PBEsol gives neutral V_Zn in MgCd2ZnO4 in #156 (calculated in a cell of 32 atoms) (remark: doubtful: the moment doesn't fit the electron count, so bands are partly filled on this k-mesh) a net spin magnetic moment per cell of 1.556 μB and a largest single-site spin moment (m_max) of 0.321 μB.
LDA predicts that I substituting for Te (next to 3 V) in WVS2Te2 in P3m1 (1 in 8) has a net spin magnetic moment per cell of 1.002 μB and a largest single-site spin moment (m_max) of 0.217 μB.
HSE03 predicts that P substituting for S (site 4 of 5) in Mg3Zn3S5Se in P3m1 (20% P) (remark: doubtful) has a net spin magnetic moment per cell of 0.000 μB and a largest single-site spin moment (m_max) of 0.000 μB.
PW91 gives Sb_Se (site 1 of 3) in Mg4SSe3 in #160 (site fraction 1/12) (remark: doubtful: the moment doesn't fit the electron count, so bands are partly filled on this k-mesh) a net spin magnetic moment per cell of 0.778 μB and a largest single-site spin moment (m_max) of 0.443 μB.
PBE+D3(BJ) gives neutral V_Mg (site 1 of 2) in Mg2GeSiN4 in #4 (calculated in a cell of 32 atoms) a net spin magnetic moment per cell of 2 μB and a largest single-site spin moment (m_max) of 0.435 μB.
PBEsol predicts that a neutral N vacancy (next to 6 Sc) in Sc3InN4 in P4/mmm (32-atom cell) (remark: doubtful) has a net spin magnetic moment per cell of 0.407 μB and a largest single-site spin moment (m_max) of 0.030 μB.
r2SCAN predicts that a neutral Ba vacancy in BaLi2GeS4 in I-42m (32-atom cell) has a net spin magnetic moment per cell of 1.926 μB and a largest single-site spin moment (m_max) of 0.122 μB.
PBEsol predicts that neutral V_In (site 2 of 2) in Sc2In2GaN5 in #160 (calculated in a cell of 30 atoms) (remark: doubtful: the moment doesn't fit the electron count, so bands are partly filled on this k-mesh) has a net spin magnetic moment per cell of 1.948 μB and a largest single-site spin moment (m_max) of 0.380 μB.
r2SCAN predicts that Al substituting for Sn in Cu2FeSnS4 in Fmm2 (1 in 4) (remark: doubtful) has a net spin magnetic moment per cell of 0.183 μB and a largest single-site spin moment (m_max) of 3.231 μB.
PBE+D3(BJ) predicts that neutral V_Al (site 2 of 4) in Al4TeSeS2 in #156 (calculated in a cell of 32 atoms) (remark: doubtful: the moment doesn't fit the electron count, so bands are partly filled on this k-mesh) has a net spin magnetic moment per cell of 0.556 μB and a largest single-site spin moment (m_max) of 0.041 μB.
r2SCAN gives neutral V_Br in LiBr in #139 (+2% biaxial strain in the (001) plane, 32-atom supercell) a net spin magnetic moment per cell of 1 μB and a largest single-site spin moment (m_max) of 0.018 μB.
PBEsol predicts that a neutral Re vacancy in ReAg2Cl6 in R-3 (36-atom cell) has a net spin magnetic moment per cell of 5 μB and a largest single-site spin moment (m_max) of 1.505 μB.